Simulation summary

* Na₂TaNbO₆ (No. 25): SevenNet-l3i5 (machine-learned potential) (remark: without LO-TO splitting) highest phonon wavenumber at q = 0 (without LO–TO splitting) 849 1/cm